With AM05, we obtain for a neutral O self-interstitial in AlSi₂TaO₈ [I4̄m2, tetragonal] (24-atom cell, chemical potentials of the pure elements) (remark: doubtful: it includes the strain energy of another functional's geometry) an energy of formation of 2.6 eV.
With PET-OMat-S+D3(BJ) (machine-learned potential), we obtain for Cu₃TaTe₂Se₂ [Cmm2, orthorhombic] a formation energy from the elements of -0.3 eV atom⁻¹.
With r2SCAN, we obtain for a neutral Si vacancy (site 5 of 9) in GeSi9 [Cm] (30-atom cell) an avg. 1NN radial relaxation around the defect (+ outward, − inward) of -0.158 Å and a displacement d_max of the most displaced host atom of 0.264 Å.
Calculations on the (100) surface of LaPt2GeSi [P4/nmm] (4.4 Å film) with PBE yield a γ_surf of 1.1 J/m².
With HSE06@PBE, we obtain for ordered Ge₀.₂₅Si₀.₇₅(110) surface [Pmn2₁, orthorhombic] (H-capped slab of thickness 10.4 Å) an E_vac − E_CBM of 3.3 eV.
Calculations on Cs2K2Ag2SbBi [Pm] with LDA (remark: doubtful: it includes the strain energy of another functional's geometry) yield a mixing energy relative to K₄Ag₂SbBi and Cs₄Ag₂SbBi in the Amm2 structure of 19.82 meV per atom.
Calculations on the (10-10) surface of FeBC [P63mc] (9.4 Å film) with LDA yield a vacuum work function of 4.6 eV.
Calculations on InAlSbAs [P3m1, trigonal] with PBEsol yield an atomic volume of 29 A^3/atom.
Calculations on Se at the Cl position (1-fold site) in ZrCl₄ (zirconium(IV) chloride) [P1̄, triclinic] (on 1 of 24 sublattice sites) with r2SCAN+D3(BJ) yield a substitutional energy of 2.9 eV.
Calculations on Cl at the S position (site 4 of 4) in ordered Hf₀.₅Ti₀.₅S₂ [Pc, monoclinic] (on 1 of 16 sublattice sites) with optB88-vdW (remark: doubtful: it includes the strain energy of another functional's geometry) yield a substitutional energy of -0.4 eV.
With PBEsol, we obtain for a neutral Mo vacancy in TaWMoN₃ [P3m1, trigonal] (24-atom cell, chemical potentials of the pure elements) an energy of formation of -0.6 eV.
With PBE, we obtain for ordered GaP₀.₅As₀.₅(100) surface [Pmn2₁, orthorhombic] (4.0-Å-thick slab) a VBM depth below vacuum of 5.6 eV.
Calculations on a sheet of MgCdCl4 [C2/m] (1 layer) with PBEsol+D3(BJ) yield a VBM depth below vacuum of 7.9 eV.
Calculations on a neutral Mg self-interstitial in MgSc [R3̄m, rhombohedral] (simulation box of 32 atoms) with PBEsol yield a mean density of states in a window of roughly ±0.4 eV centred on E_F of 1.010 states/eV per atom.
With PBE, we obtain for ilmenite magnesium metastannate(112̄0) surface (7.9-Å-thick slab) a VBM depth below vacuum of 6.8 eV.
Calculations on Li₃ZnSn(112̄0) surface [R3m, rhombohedral] (6.8-Å-thick slab) with SevenNet-0 (machine-learned potential) yield a γ_surf of 0.6 J/m².
Calculations on PdAsP [Cc, monoclinic] with PBE yield a computed band gap of 0.5 eV. Measurements on PdAsP (phase not stated) find a band gap of 0.45 eV (ceramic, thermal gap, from data above 550 K, resistivity vs temperature).
Calculations on Bi at the Ge position in ThGeSe [I4/mmm, tetragonal] (on 1 of 10 sublattice sites) with AM05 (remark: doubtful: it includes the strain energy of another functional's geometry) yield a substitutional energy of 0.4 eV.
With PET-MAD-S 1.6+D3(BJ) (machine-learned potential), we obtain for a sheet of 3R-tungsten disulphide [R3m, rhombohedral] (5L) an energy of cleavage of 0.5 J/m².
With PBEsol, we obtain for corundum vanadium(III) oxide [R3̄c, rhombohedral] (remark: doubtful) a mean density of states in a window of roughly ±0.2 eV centred on E_F of 0.303 states/eV per atom and a spin polarisation in the vicinity of the Fermi level of 19.82 %.
Calculations on FeCo2Pt3 [P4/mmm] with EAM (force field) (remark: without LO-TO splitting) yield a highest-frequency Γ mode without LO–TO splitting of 242 cm-1.
Calculations on rhombohedral cesium germanium trichloride with PBEsol yield a computed minimum direct band gap of 1.899 eV.
Calculations on CaSi2 [C2/m] with r2SCAN yield a mean density of states in a window of roughly ±0.4 eV centred on E_F of 0.247 states/eV per atom.
Calculations on the (010) facet of Au₂O₃ (auric oxide) [Fdd2, orthorhombic] (12.8-Å-thick slab) with HSE06@PBE yield a computed band gap of 1.3 eV.
With LDA, we obtain for a sheet of GeBi₂Te₄ [R3̄m, rhombohedral] (2L) a VBM depth below vacuum of 5.1 eV.
Calculations on a neutral H interstitial in Sb₂Te₃ (antimony(III) telluride) [R3̄m, rhombohedral] (simulation box of 35 atoms) with PBE+D3(BJ) yield a displacement d_max of the most displaced host atom of 0.209 Å.
Calculations on a sheet of 2H-MoTe2 [P63/mmc] (3 layers) with LDA yield a VBM depth below vacuum of 5.0 eV. Experimentally, MoTe2 (P63/mmc) has an ionisation energy of 4.9 eV ((0001) face, photoemission).
Calculations on S at the P position (3-fold site) in GaB₃N₂P₂ [Cm, monoclinic] (on 1 of 8 sublattice sites) with LDA yield a computed largest energy gap near the Fermi level of 0.444 eV and a computed highest occupied to lowest unoccupied eigenvalue gap of 0.000 eV.
Calculations on the (001) surface of rock-salt PbTe [Fm-3m] (9.8 Å film) with LDA yield a VBM depth below vacuum of 4.9 eV. In the lab, PbTe (Fm-3m) shows an ionisation energy of 5 eV (sum of gap and electron affinity).
Calculations on CoNiSi₄(100) surface [Pmmn, orthorhombic] (5.7-Å-thick slab) with PBEsol yield a mean density of states in a window of roughly ±0.2 eV centred on E_F of 0.492 states/eV per atom.
Calculations on a neutral Mg vacancy (6-fold site) in Mg₂Pd₃O₈ [P6₃mc, hexagonal] (simulation box of 26 atoms) with SCAN (remark: doubtful: the moment doesn't fit the electron count, so bands are partly filled on this k-mesh) yield a net spin magnetic moment per cell of 0.743 Bohr magnetons and a maximum site-projected spin moment of 0.135 Bohr magnetons.
Calculations on a (11-20) film of CsMgCl₃ (cesium magnesium trichloride) (~7 Å thick, indexed on the ordered crystal's axes) with PBE0@PBE yield an E_vac − E_CBM of 1.4 eV.